Calculated properties

Within r2SCAN+rVV10, polar orthorhombic (Pca21) ZrO2 with Al on 6.25% of the cation sites and Ta on 6.25% of the cation sites (epitaxially strained to the (001) plane of the polar phase at -2% biaxial strain, in its own lowest-energy orientation, single Zr28Al2Ta2O64 SQS) (remark: not checked against measurements) is found to have an energy relative to the polar orthorhombic Pca2_1 film of -12.9 meV per formula unit.

polar orthorhombic (Pca21) Hf0.5Zr0.5O2 with Ti on 12.5% of the cation sites (clamped to the polar phase's (001) plane at 0% biaxial strain, in its own lowest orientation, one quasi-random Hf14Zr14Ti4O64 cell) was studied in DFT-PBEsol (remark: not checked against measurements), where its energy relative to the polar orthorhombic Pca2_1 film equals 0.0 meV per formula unit.

Within HSE06 on r2SCAN+rVV10 geometries, tetragonal P42/nmc Hf0.5Zr0.5O2 (epitaxially strained to the (101) plane of the polar phase at -2% biaxial strain, in its own lowest-energy orientation, single Hf16Zr16O64 SQS) (remark: the same calculation in r2SCAN+rVV10 missed its lab check) is found to have an energy relative to the polar orthorhombic Pca2_1 film of 50.5 meV per formula unit.

orthorhombic (oIII, Pca2_1) ZrO2 with 1.56% of its oxygen sites left vacant without charge compensation (Zr32O63 cell, energetically most favorable orientation of this phase when held to the polar phase's (001) plane at -2% equibiaxial strain) was studied in DFT-PBEsol (remark: not checked against measurements), where its energy relative to the polar orthorhombic Pca2_1 film equals -21.1 meV per formula unit.

monoclinic (P21/c) HfO2 with Al on 6.25% of the cation sites and Ta on 6.25% of the cation sites (clamped to the polar phase's (001) plane at 0% biaxial strain, in its own lowest orientation, one quasi-random Hf28Al2Ta2O64 cell) was studied in DFT (LDA) (remark: not checked against measurements), where its energy relative to the polar orthorhombic Pca2_1 film equals -38.9 meV per formula unit.

Within DFT-PBEsol, P42/nmc-phase Hf0.5Zr0.5O2 whose cation sites are 12.5% La and whose O sites are 3.12% vacant, the vacancies compensating the dopant (epitaxially strained to the (111) plane of the polar phase at +2% biaxial strain, in its own lowest-energy orientation, single Hf14Zr14La4O62 SQS) (remark: the same calculation in r2SCAN+rVV10 missed its lab check; the polar phase is strongly distorted; the tetragonal cell is distorted, and is tetragonal only on average) is found to have an energy relative to the polar orthorhombic Pca2_1 film of -37.6 meV per formula unit.

polar orthorhombic (Pca21) HfO2 with Ti on 12.5% of the cation sites (clamped to the polar phase's (001) plane at -2% biaxial strain, in its own lowest orientation, one quasi-random Hf28Ti4O64 cell) was studied in DFT-r2SCAN (remark: not checked against measurements), where its energy relative to the polar orthorhombic Pca2_1 film equals -14.3 meV per formula unit.

P42/nmc-phase Hf0.5Zr0.5O2 whose cation sites are 3.12% Be and whose O sites are 1.56% vacant, the vacancies compensating the dopant (epitaxially strained to the (111) plane of the polar phase at -2% biaxial strain, in its own lowest-energy orientation, single Zr16Hf15BeO63 SQS) was studied in HSE06 on r2SCAN+rVV10 geometries (remark: the same calculation in r2SCAN+rVV10 missed its lab check; the tetragonal cell is distorted, and is tetragonal only on average), where its energy relative to the polar orthorhombic Pca2_1 film equals -9.6 meV per formula unit.

Within r2SCAN+rVV10, Sr-substituted polar orthorhombic Hf0.5Zr0.5O2 with Sr on 3.12% of cation sites and 1.56% of the O sites vacant to compensate it (epitaxially strained to the (001) plane of the polar phase at 0% biaxial strain, in its own lowest-energy orientation, single Zr16Hf15SrO63 SQS) (remark: not checked against measurements) is found to have an energy relative to the polar orthorhombic Pca2_1 film of 0.0 meV per formula unit.

vacancy-compensated Be-doped HfO2 (monoclinic, P21/c) with 3.12% Be on cation sites and 1.56% vacancies on O sites (epitaxially strained to the (001) plane of the polar phase at +2% biaxial strain, in its own lowest-energy orientation, single Hf31BeO63 SQS) was studied in r2SCAN+rVV10 (remark: not checked against measurements), where its energy relative to the polar orthorhombic Pca2_1 film equals -80.4 meV per formula unit.

Within r2SCAN+rVV10, antipolar orthorhombic (Pbca) HfO2 with In on 6.25% of the cation sites and compensating vacancies on 1.56% of the O sites (clamped to the polar phase's (001) plane at -2% biaxial strain, in its own lowest orientation, one quasi-random Hf30In2O63 cell) (remark: not checked against measurements) is found to have an energy relative to the polar orthorhombic Pca2_1 film of -45.0 meV per formula unit.

antipolar Pbca-HfO2 with 6.25% of the host cations replaced by yttrium and 6.25% by niobium (epitaxially strained to the (001) plane of the polar phase at -2% biaxial strain, in its own lowest-energy orientation, single Hf28Y2Nb2O64 SQS) was studied in DFT-r2SCAN (remark: not checked against measurements), where its energy relative to the polar orthorhombic Pca2_1 film equals -41.7 meV per formula unit.

P42/nmc-phase HfO2 whose cation sites are 6.25% Lu and whose O sites are 1.56% vacant, the vacancies compensating the dopant (epitaxially strained to the (001) plane of the polar phase at -2% biaxial strain, in its own lowest-energy orientation, single Hf30Lu2O63 SQS) was studied in HSE06 on r2SCAN+rVV10 geometries (remark: the same calculation in r2SCAN+rVV10 missed its lab check), where its energy relative to the polar orthorhombic Pca2_1 film equals 32.1 meV per formula unit.

Within r2SCAN+rVV10, antipolar orthorhombic (Pbca) Hf0.5Zr0.5O2 with Sr on 6.25% of the cation sites and compensating vacancies on 3.12% of the O sites (clamped to the polar phase's (111) plane at 0% biaxial strain, in its own lowest orientation, one quasi-random Hf15Zr15Sr2O62 cell) (remark: not checked against measurements) is found to have an energy relative to the polar orthorhombic Pca2_1 film of -22.3 meV per formula unit.

cerium-doped ZrO2, monoclinic P21/c polymorph, 12.5% cation-site doping (epitaxially strained to the (001) plane of the polar phase at +2% biaxial strain, in its own lowest-energy orientation, single Zr28Ce4O64 SQS) was studied in r2SCAN+rVV10 (remark: not checked against measurements), where its energy relative to the polar orthorhombic Pca2_1 film equals -40.9 meV per formula unit.

Within DFT (LDA), P42/nmc-phase HfO2 whose cation sites are 12.5% Gd and whose O sites are 3.12% vacant, the vacancies compensating the dopant (epitaxially strained to the (001) plane of the polar phase at 0% biaxial strain, in its own lowest-energy orientation, single Hf28Gd4O62 SQS) (remark: the same calculation in r2SCAN+rVV10 missed its lab check; the tetragonal cell is distorted, and is tetragonal only on average) is found to have an energy relative to the polar orthorhombic Pca2_1 film of -5.2 meV per formula unit.

Within DFT-PBEsol, Ga-substituted Pbca ZrO2 (antipolar orthorhombic), Ga/(all cations) = 6.25%, compensating O vacancy site fraction = 1.56% (epitaxially strained to the (001) plane of the polar phase at -1% biaxial strain, in its own lowest-energy orientation, single Zr30Ga2O63 SQS) (remark: not checked against measurements) is found to have an energy relative to the polar orthorhombic Pca2_1 film of -0.9 meV per formula unit.

Within DFT-PBEsol, P21/c-ZrO2 (epitaxially strained to the (101) plane of the polar phase at -3% biaxial strain, in its own lowest-energy orientation) (remark: not checked against measurements; the monoclinic phase is strongly distorted) is found to have an energy relative to the polar orthorhombic Pca2_1 film of -10.6 meV per formula unit.

orthorhombic (oIII, Pca2_1) ZrO2 with 3.12% of its oxygen sites left vacant without charge compensation (Zr32O62 cell, energetically most favorable orientation of this phase when held to the polar phase's (111) plane at -2% equibiaxial strain) was studied in DFT (LDA) (remark: not checked against measurements), where its energy relative to the polar orthorhombic Pca2_1 film equals 0.0 meV per formula unit.

Within r2SCAN+rVV10, orthorhombic (oIII, Pca2_1) Hf0.5Zr0.5O2 with 1.56% of its oxygen sites left vacant without charge compensation (epitaxially strained to the (111) plane of the polar phase at 0% biaxial strain, in its own lowest-energy orientation, single Hf16Zr16O63 SQS) (remark: not checked against measurements) is found to have an energy relative to the polar orthorhombic Pca2_1 film of 0.0 meV per formula unit.

Within DFT-PBEsol, Al-substituted Pbca HfO2 (antipolar orthorhombic), Al/(all cations) = 12.5%, compensating O vacancy site fraction = 3.12% (epitaxially strained to the (001) plane of the polar phase at -2% biaxial strain, in its own lowest-energy orientation, single Hf28Al4O62 SQS) (remark: not checked against measurements; a more distorted form of the stress-free polar phase is lower) is found to have an energy relative to the polar orthorhombic Pca2_1 film of -24.0 meV per formula unit.

tetragonal (P42/nmc) ZrO2 with La on 6.25% of the cation sites and compensating vacancies on 1.56% of the O sites (clamped to the polar phase's (111) plane at 0% biaxial strain, in its own lowest orientation, one quasi-random Zr30La2O63 cell) was studied in HSE06 on r2SCAN+rVV10 geometries (remark: the same calculation in r2SCAN+rVV10 missed its lab check), where its energy relative to the polar orthorhombic Pca2_1 film equals 5.2 meV per formula unit.

Within r2SCAN+rVV10, antipolar orthorhombic (Pbca) HfO2 with Gd on 6.25% of the cation sites and compensating vacancies on 1.56% of the O sites (clamped to the polar phase's (111) plane at +1% biaxial strain, in its own lowest orientation, one quasi-random Hf30Gd2O63 cell) (remark: not checked against measurements) is found to have an energy relative to the polar orthorhombic Pca2_1 film of -13.9 meV per formula unit.

Within r2SCAN+rVV10, La/Ta co-doped tetragonal Hf0.5Zr0.5O2 (P42/nmc) with 6.25% La and 6.25% Ta on the cation sites (epitaxially strained to the (001) plane of the polar phase at -2% biaxial strain, in its own lowest-energy orientation, single Hf14Zr14La2Ta2O64 SQS) (remark: this method missed its lab check) is found to have an energy relative to the polar orthorhombic Pca2_1 film of 12.4 meV per formula unit.

Within r2SCAN+rVV10, polar orthorhombic (Pca21) HfO2 with Sn on 6.25% of the cation sites (clamped to the polar phase's (001) plane at 0% biaxial strain, in its own lowest orientation, one quasi-random Hf30Sn2O64 cell) (remark: not checked against measurements) is found to have an energy relative to the polar orthorhombic Pca2_1 film of 0.0 meV per formula unit.

Within r2SCAN+rVV10, Ca-substituted Pbca HfO2 (antipolar orthorhombic), Ca/(all cations) = 6.25%, compensating O vacancy site fraction = 3.12% (epitaxially strained to the (001) plane of the polar phase at 0% biaxial strain, in its own lowest-energy orientation, single Hf30Ca2O62 SQS) (remark: not checked against measurements) is found to have an energy relative to the polar orthorhombic Pca2_1 film of -19.1 meV per formula unit.

Sc-substituted polar orthorhombic Hf0.5Zr0.5O2 with Sc on 12.5% of cation sites and 3.12% of the O sites vacant to compensate it (epitaxially strained to the (111) plane of the polar phase at +2% biaxial strain, in its own lowest-energy orientation, single Hf14Zr14Sc4O62 SQS) was studied in DFT (LDA) (remark: not checked against measurements; the polar phase is strongly distorted; the best-oriented polar phase is strongly distorted), where its energy relative to the polar orthorhombic Pca2_1 film equals 0.0 meV per formula unit.

Within DFT-r2SCAN, tin-doped ZrO2, antipolar orthorhombic phase (Pbca), dopant concentration 6.25% of cation sites (epitaxially strained to the (111) plane of the polar phase at 0% biaxial strain, in its own lowest-energy orientation, single Zr30Sn2O64 SQS) (remark: not checked against measurements) is found to have an energy relative to the polar orthorhombic Pca2_1 film of -5.8 meV per formula unit.

monoclinic (P21/c) ZrO2 with Ba on 6.25% of the cation sites and compensating vacancies on 3.12% of the O sites (clamped to the polar phase's (001) plane at 0% biaxial strain, in its own lowest orientation, one quasi-random Zr30Ba2O62 cell) was studied in DFT (LDA) (remark: not checked against measurements), where its energy relative to the polar orthorhombic Pca2_1 film equals -11.9 meV per formula unit.

Within DFT-r2SCAN, vacancy-compensated Zn-doped ZrO2 (monoclinic, P21/c) with 3.12% Zn on cation sites and 1.56% vacancies on O sites (epitaxially strained to the (001) plane of the polar phase at +2% biaxial strain, in its own lowest-energy orientation, single Zr31ZnO63 SQS) (remark: not checked against measurements) is found to have an energy relative to the polar orthorhombic Pca2_1 film of -79.5 meV per formula unit.

antipolar orthorhombic (Pbca) ZrO2 with Er on 6.25% of the cation sites and compensating vacancies on 1.56% of the O sites (clamped to the polar phase's (111) plane at -2% biaxial strain, in its own lowest orientation, one quasi-random Zr30Er2O63 cell) was studied in DFT (LDA) (remark: not checked against measurements), where its energy relative to the polar orthorhombic Pca2_1 film equals -9.7 meV per formula unit.

Within DFT-r2SCAN, monoclinic (P21/c) HfO2 with Ce on 6.25% of the cation sites (clamped to the polar phase's (001) plane at +1% biaxial strain, in its own lowest orientation, one quasi-random Hf30Ce2O64 cell) (remark: not checked against measurements) is found to have an energy relative to the polar orthorhombic Pca2_1 film of -39.9 meV per formula unit.